First-principles data

TaFe4Au (space group F-43m, no. 216)
functional: r2SCAN meta-GGA
unit-cell edge length a: 6.857 Å

Cs2TlMnCl6 (space group Fm-3m, no. 225)
functional: PBEsol+DMFT
largest paramagnetic-state d-shell local moment at long times: 4.353 Bohr magnetons
largest instantaneous d-shell magnetic moment: 4.437 Bohr magnetons

SrAu2Al2 (space group P4/nmm, no. 129), neutral missing Sr atom, 40-atom cell
functional: r2SCAN meta-GGA
average outward breathing displacement of the defect's nearest neighbours: -0.036 Å
greatest distance moved by any host atom: 0.084 Å

BeZnTe2 (space group P3m1), (11-20) surface, 4.1 Å film
functional: HSE06 hybrid DFT
E_surf: 0.21 J/m^2

(110)-oriented Mg3Sc4Al surface (space group P4/mmm, no. 123), 7.4 Å film
functional: vdW-DF2
remark: doubtful: it includes the strain energy of another functional's geometry
E_surf: 1.01 J/m^2

Ga4Al2PAs5 (space group R3, no. 146), substitutional Bi impurity at the As site (site 2 of 3), 1 in 20
functional: r2SCAN meta-GGA
unit-cell edge length a: 6.912 Å
lattice parameter c: 19.73 Å
average distance from the dopant site to its 4 nearest neighbors: 2.653 Å
relative variation of the volume per atom: 1.396 %

Ga4N3As (space group Cm), Pb substituting for Ga (next to 3 N), 1 in 16
functional: OFR2
remark: doubtful: it includes the strain energy of another functional's geometry
energy of substitution: 3.14 eV

KBO2 (space group R-3c)
functional: HSE06 hybrid DFT
calculated maximum bandgap in the neighbourhood of the Fermi energy: 5.820 eV
calculated E_LUMO − E_HOMO: 5.820 eV

TiPdPb (space group F-43m, no. 216), substitutional Ga impurity at the Pb site, 1 in 8
functional: HSE06 hybrid DFT
remark: doubtful
calculated maximum bandgap in the neighbourhood of the Fermi energy: 0.494 eV
net μ_spin per cell: 0.250 Bohr magnetons
largest local magnetic moment (spin contribution): 0.151 Bohr magnetons

LiAgAl2Se4 (space group I-4, no. 82), neutral missing Al atom (site 2 of 2), 32-atom cell, from the pure elements
functional: DFT (PBEsol)
remark: doubtful
formation energy: 4.86 eV

Ba2GeNAs (space group P21/m), (010) surface, 10.4 Å film
functional: optPBE-vdW
E_vac − E_CBM: 2.83 eV

FeCoPt4Ni4 (space group P4mm, no. 99)
functional: r2SCAN meta-GGA
net magnetization: 0.98 μB per atom

La2W3O12 (space group C2/c, no. 15)
functional: r2SCAN+rVV10
formation energy: -2.89 eV atom⁻¹
measured: formation enthalpy -4540 kJ/mol

CaPdIn4 (space group Cmcm, no. 63)
functional: r2SCAN meta-GGA
V/N: 23.6 Å³/atom

(101)-oriented PtAl4Ge surface (space group P4/mmm, no. 123), 10.3 Å film
functional: r2SCAN meta-GGA
average nearest-neighbor distance: 2.504 Å
slab thickness between the outermost nuclei: 8.302 Å
shortest nearest-neighbor distance: 2.420 Å

HgGa4P4Se (space group Cm, no. 8), substitutional As impurity at the P site (site 1 of 4), 1 in 12
functional: PET-OMat-S (machine-learned potential)
energy of substitution: 0.12 eV